Computed values

Formula & Case & Method & Remark & Result \\
\hline
isolated Cd⁰–Xe⁰ atom pair & lowest state identified, atoms colliding head-on, vs. initial relative kinetic energy & scalar-relativistic LDA & not checked against measurements & distance of closest approach at 1000 eV 0.732 Å; distance of closest approach at 3000 eV 0.528 Å \\
isolated K⁰–Sb⁰ atom pair & lowest state identified, atoms colliding head-on, vs. initial relative kinetic energy & scalar-relativistic Hartree-Fock & not checked against measurements & distance of closest approach at 1 eV 2.607 Å; distance of closest approach at 3 eV 2.299 Å; distance of closest approach at 10 eV 1.846 Å; distance of closest approach at 30 eV 1.493 Å; distance of closest approach at 100 eV 1.153 Å; distance of closest approach at 300 eV 0.856 Å \\
isolated He⁰–Sr⁰ atom pair & lowest state identified, atoms colliding head-on, vs. initial relative kinetic energy & scalar-relativistic Hartree-Fock & not checked against measurements & distance of closest approach at 1 eV 2.052 Å; distance of closest approach at 3 eV 1.647 Å; distance of closest approach at 10 eV 1.287 Å; distance of closest approach at 30 eV 0.960 Å; distance of closest approach at 100 eV 0.649 Å; distance of closest approach at 300 eV 0.4374 Å \\
isolated Ni⁰–Y⁰ atom pair & lowest state identified, atoms colliding head-on, vs. initial relative kinetic energy & scalar-relativistic CCSD(T) & not checked against measurements; less sure, as one determinant describes the pair poorly & distance of closest approach at 30 eV 1.240 Å; distance of closest approach at 100 eV 1.006 Å \\
an isolated pair of neutral Zn and Sb atoms & lowest electronic state found, head-on collision, by centre-of-mass energy & scalar-relativistic Hartree-Fock & not checked against measurements & distance of closest approach at 1000 eV 0.636 Å; distance of closest approach at 3000 eV 0.4575 Å \\
isolated Li⁰–Pb⁰ atom pair & lowest state identified, atoms colliding head-on, vs. initial relative kinetic energy & scalar-relativistic Hartree-Fock & not checked against measurements & distance of closest approach at 300 eV 0.568 Å; distance of closest approach at 1000 eV 0.3673 Å; distance of closest approach at 3000 eV 0.2284 Å \\
isolated Ne⁰–Lu⁰ atom pair & lowest state identified, atoms colliding head-on, vs. initial relative kinetic energy & scalar-relativistic PBE0 & not checked against measurements & distance of closest approach at 1000 eV 0.505 Å; distance of closest approach at 3000 eV 0.3462 Å \\
an isolated pair of neutral H and Ge atoms & lowest electronic state found, head-on collision, by centre-of-mass energy & scalar-relativistic LDA & not checked against measurements & distance of closest approach at 1 eV 1.070 Å; distance of closest approach at 3 eV 1.001 Å; distance of closest approach at 10 eV 0.857 Å; distance of closest approach at 30 eV 0.667 Å; distance of closest approach at 100 eV 0.4435 Å; distance of closest approach at 300 eV 0.2887 Å \\
isolated Co⁰–Pb⁰ atom pair & lowest state identified, atoms colliding head-on, vs. initial relative kinetic energy & scalar-relativistic LDA & not checked against measurements & distance of closest approach at 300 eV 0.895 Å; distance of closest approach at 1000 eV 0.663 Å; distance of closest approach at 3000 eV 0.4857 Å \\
isolated Ca⁰–Br⁰ atom pair & lowest state identified, atoms colliding head-on, vs. initial relative kinetic energy & scalar-relativistic ωB97M-V & not checked against measurements & distance of closest approach at 1 eV 1.914 Å; distance of closest approach at 3 eV 1.831 Å; distance of closest approach at 10 eV 1.644 Å; distance of closest approach at 30 eV 1.386 Å; distance of closest approach at 100 eV 1.063 Å; distance of closest approach at 300 eV 0.794 Å \\
an isolated pair of neutral Te and Tl atoms & lowest electronic state found, head-on collision, by centre-of-mass energy & scalar-relativistic LDA & not checked against measurements; lacks spin-orbit coupling, which matters here & distance of closest approach at 1 eV 2.022 Å; distance of closest approach at 3 eV 1.942 Å; distance of closest approach at 10 eV 1.776 Å; distance of closest approach at 30 eV 1.558 Å; distance of closest approach at 100 eV 1.285 Å \\
isolated Ar⁰–Lu⁰ atom pair & lowest state identified, atoms colliding head-on, vs. initial relative kinetic energy & scalar-relativistic r2SCAN & not checked against measurements & distance of closest approach at 1 eV 2.379 Å; distance of closest approach at 3 eV 2.035 Å; distance of closest approach at 10 eV 1.699 Å; distance of closest approach at 30 eV 1.396 Å; distance of closest approach at 100 eV 1.078 Å; distance of closest approach at 300 eV 0.827 Å \\
isolated Li⁰–Ru⁰ atom pair & lowest state identified, atoms colliding head-on, vs. initial relative kinetic energy & scalar-relativistic r2SCAN & not checked against measurements & distance of closest approach at 1 eV 1.613 Å; distance of closest approach at 3 eV 1.430 Å; distance of closest approach at 10 eV 1.166 Å; distance of closest approach at 30 eV 0.944 Å; distance of closest approach at 100 eV 0.701 Å; distance of closest approach at 300 eV 0.4985 Å \\
an isolated pair of neutral Al and Re atoms & lowest electronic state found, head-on collision, by centre-of-mass energy & scalar-relativistic r2SCAN & not checked against measurements; lacks spin-orbit coupling, which matters here & distance of closest approach at 1 eV 1.825 Å; distance of closest approach at 3 eV 1.725 Å; distance of closest approach at 10 eV 1.537 Å; distance of closest approach at 30 eV 1.303 Å; distance of closest approach at 100 eV 1.028 Å \\
an isolated pair of neutral Li and Os atoms & lowest electronic state found, head-on collision, by centre-of-mass energy & scalar-relativistic Hartree-Fock & not checked against measurements; lacks spin-orbit coupling, which matters here & distance of closest approach at 1 eV 1.881 Å; distance of closest approach at 3 eV 1.609 Å; distance of closest approach at 10 eV 1.273 Å; distance of closest approach at 30 eV 1.002 Å; distance of closest approach at 100 eV 0.745 Å \\
an isolated pair of neutral Cu and Cs atoms & lowest electronic state found, head-on collision, by centre-of-mass energy & scalar-relativistic PBE0 & not checked against measurements & distance of closest approach at 1000 eV 0.642 Å; distance of closest approach at 3000 eV 0.4586 Å \\
isolated Be⁰–Mg⁰ atom pair & lowest state identified, atoms colliding head-on, vs. initial relative kinetic energy & scalar-relativistic CCSD(T) & not checked against measurements; less sure, as one determinant describes the pair poorly & distance of closest approach at 10 eV 1.299 Å; distance of closest approach at 30 eV 0.887 Å \\
isolated He⁰–Os⁰ atom pair & lowest state identified, atoms colliding head-on, vs. initial relative kinetic energy & scalar-relativistic ωB97M-V & not checked against measurements; lacks spin-orbit coupling, which matters here & distance of closest approach at 1 eV 1.853 Å; distance of closest approach at 3 eV 1.363 Å; distance of closest approach at 10 eV 1.112 Å; distance of closest approach at 30 eV 0.897 Å; distance of closest approach at 100 eV 0.663 Å \\
an isolated pair of neutral Se and Rh atoms & lowest electronic state found, head-on collision, by centre-of-mass energy & scalar-relativistic PBE0 & not checked against measurements & distance of closest approach at 1 eV 1.737 Å; distance of closest approach at 3 eV 1.674 Å; distance of closest approach at 10 eV 1.536 Å; distance of closest approach at 30 eV 1.349 Å; distance of closest approach at 100 eV 1.110 Å; distance of closest approach at 300 eV 0.883 Å \\
isolated N⁰–Mn⁰ atom pair & lowest state identified, atoms colliding head-on, vs. initial relative kinetic energy & scalar-relativistic ωB97M-V & not checked against measurements & distance of closest approach at 1000 eV 0.3531 Å; distance of closest approach at 3000 eV 0.2189 Å \\
an isolated pair of neutral O and Co atoms & lowest electronic state found, head-on collision, by centre-of-mass energy & scalar-relativistic MP2 & not checked against measurements & distance of closest approach at 1 eV 1.235 Å; distance of closest approach at 3 eV 1.180 Å; distance of closest approach at 10 eV 1.080 Å; distance of closest approach at 30 eV 0.927 Å; distance of closest approach at 100 eV 0.722 Å; distance of closest approach at 300 eV 0.548 Å \\
an isolated pair of neutral Cs and Os atoms & lowest electronic state found, head-on collision, by centre-of-mass energy & scalar-relativistic Hartree-Fock & not checked against measurements; lacks spin-orbit coupling, which matters here & distance of closest approach at 3 eV 2.250 Å; distance of closest approach at 10 eV 1.873 Å; distance of closest approach at 30 eV 1.584 Å; distance of closest approach at 100 eV 1.288 Å \\
isolated Au⁰–Pb⁰ atom pair & lowest state identified, atoms colliding head-on, vs. initial relative kinetic energy & scalar-relativistic MP2 & not checked against measurements & distance of closest approach at 300 eV 1.067 Å \\
an isolated pair of neutral He and Al atoms & lowest electronic state found, head-on collision, by centre-of-mass energy & scalar-relativistic PBE0 & not checked against measurements & distance of closest approach at 1000 eV 0.1589 Å; distance of closest approach at 3000 eV 0.0783 Å \\
isolated V⁰–Kr⁰ atom pair & lowest state identified, atoms colliding head-on, vs. initial relative kinetic energy & scalar-relativistic MP2 & not checked against measurements & distance of closest approach at 1000 eV 0.558 Å \\
isolated B⁰–Ti⁰ atom pair & lowest state identified, atoms colliding head-on, vs. initial relative kinetic energy & scalar-relativistic LDA & not checked against measurements & distance of closest approach at 1 eV 1.282 Å; distance of closest approach at 3 eV 1.212 Å; distance of closest approach at 10 eV 1.069 Å; distance of closest approach at 30 eV 0.897 Å; distance of closest approach at 100 eV 0.693 Å; distance of closest approach at 300 eV 0.4929 Å \\
isolated B⁰–Sn⁰ atom pair & lowest state identified, atoms colliding head-on, vs. initial relative kinetic energy & scalar-relativistic MP2 & not checked against measurements & distance of closest approach at 1 eV 1.622 Å; distance of closest approach at 3 eV 1.527 Å; distance of closest approach at 10 eV 1.341 Å; distance of closest approach at 30 eV 1.102 Å; distance of closest approach at 100 eV 0.828 Å; distance of closest approach at 300 eV 0.612 Å \\
isolated P⁰–Cs⁰ atom pair & lowest state identified, atoms colliding head-on, vs. initial relative kinetic energy & scalar-relativistic CCSD(T) & not checked against measurements & distance of closest approach at 1000 eV 0.578 Å \\
isolated Sc⁰–Mo⁰ atom pair & lowest state identified, atoms colliding head-on, vs. initial relative kinetic energy & scalar-relativistic MP2 & not checked against measurements & distance of closest approach at 100 eV 1.019 Å; distance of closest approach at 300 eV 0.803 Å; distance of closest approach at 1000 eV 0.575 Å \\
an isolated pair of neutral Ni and Pt atoms & lowest electronic state found, head-on collision, by centre-of-mass energy & scalar-relativistic CCSD(T) & not checked against measurements; lacks spin-orbit coupling, which matters here; less sure, as one determinant describes the pair poorly & distance of closest approach at 1 eV 1.746 Å; distance of closest approach at 3 eV 1.677 Å; distance of closest approach at 10 eV 1.531 Å \\
an isolated pair of neutral Ru and Re atoms & lowest electronic state found, head-on collision, by centre-of-mass energy & scalar-relativistic r2SCAN & not checked against measurements & distance of closest approach at 300 eV 0.946 Å; distance of closest approach at 1000 eV 0.721 Å; distance of closest approach at 3000 eV 0.531 Å \\
isolated Zn⁰–Ir⁰ atom pair & lowest state identified, atoms colliding head-on, vs. initial relative kinetic energy & scalar-relativistic PBE0 & not checked against measurements & distance of closest approach at 300 eV 0.881 Å; distance of closest approach at 1000 eV 0.660 Å; distance of closest approach at 3000 eV 0.4872 Å \\